* one H substituting for O in amorphous In-Ga-Zn oxide (In:Ga:Zn = 5:1:6), site average: DD-PBE0 (remark: a learned potential made the glass; not checked against measurements) reaction energy per H for filling the vacancy from H2 gas (negative = favorable), charge state 0 when empty and +1 when filled, Fermi level at the CBM -0.16 eV